Computed values

α-HAlO2(110) surface, 6.9 Å slab; MACE-MPA-0 (machine-learned potential); surface energy σ 2.0 J m⁻² [experimental value: HAlO2 (boehmite, Cmcm): mean surface energy 0.5 J/m² (surface enthalpy)]
wurtzite GaAs(11-20) surface [P6_3mc, #186], 12.0 Å slab; DFT (PBE) (remark: doubtful: it includes the strain energy of another functional's geometry); surface energy σ 0.5 J m⁻² [experimental value: GaAs (zinc-blende, F-43m): surface energy 0.86 J/m² ((110) face)]
CoCuTe4(001) surface [P2_1/c, #14], 6.3 Å slab; DFT (PBE) (remark: doubtful: it includes the strain energy of another functional's geometry); surface energy σ 0.2 J m⁻²
Cd3ZnO4(010) surface [C2/m, #12], 4.9 Å slab; PBE+D3(BJ) (remark: doubtful: it includes the strain energy of another functional's geometry); surface energy σ 1.3 J m⁻²
HfTaCN [R3m], (11-20) surface, 6.3 Å film; rev-vdW-DF2 (remark: doubtful: it includes the strain energy of another functional's geometry); surface energy σ 3.4 J m⁻²
WMo(001) surface [P2_1/m, #11], 20.7 Å slab; AM05 (remark: doubtful: it includes the strain energy of another functional's geometry); surface energy σ 3.5 J m⁻²
YSc2In2N5(010) surface [Immm, #71], 7.0 Å slab; DFT (PBEsol); surface energy σ 1.0 J m⁻²
ZrMoN2(11-20) surface [P-6m2, #187], 5.9 Å slab; DFT (PBE) (remark: doubtful: it includes the strain energy of another functional's geometry); surface energy σ 2.1 J m⁻²
Co2GaAs(001) surface [P2_1, #4], 9.4 Å slab; SevenNet-l3i5 (machine-learned potential); surface energy σ 0.9 J m⁻²
Ni2B(101) surface [I4/mcm, #140], 4.8 Å slab; vdW-DF2 (remark: doubtful: it includes the strain energy of another functional's geometry); surface energy σ 1.6 J m⁻²
D022 VPd3(100) surface, 5.7 Å slab; PBE+rVV10L (remark: doubtful: it includes the strain energy of another functional's geometry); surface energy σ 2.2 J m⁻²
HfO2(001) surface [Pbca, #61], 15.1 Å slab; DFT (PBE) (remark: doubtful: it includes the strain energy of another functional's geometry); surface energy σ 1.7 J m⁻²
MnAu4(110) surface [I4/m, #87], 4.5 Å slab; PET-OMat-S (machine-learned potential); surface energy σ 0.9 J m⁻²
phenacite-type Ge3N4(0001) surface, 6.2 Å slab; DFT (PBEsol); surface energy σ 2.1 J m⁻²
CeSi(001) surface [Pnma, #62], 5.9 Å slab; DFT (PBE); surface energy σ 1.2 J m⁻²
HfFe6Ge6(10-11) surface [P6/mmm, #191], 3.8 Å slab; SevenNet-0 (machine-learned potential) (remark: not the ground state); surface energy σ 1.3 J m⁻²